{"formula": "antifluorite Rb2Te", "sg": "Fm-3m", "xc": "rev-vdW-DF2", "electron effective mass [electron masses]": 0.28}